{"formula": "ordered In0.4Ga0.4Al0.2P", "sg": "#119", "case": "on the lattice of In2Ga2AlAs5", "xc": "DFT-HSE06", "calculated band gap [eV]": 1.46}
{"formula": "Ga3AlSbAs3", "sg": "Pmm2", "xc": "DFT-PBEsol", "lowest optical phonon at the zone centre (negative if imaginary) [cm⁻¹]": 60.47, "mean lattice thermal conductivity at 300 K [W/(m K)]": 22.02, "mean lattice thermal conductivity at 300 K with a single isotope of each element [W/(m K)]": 22.38}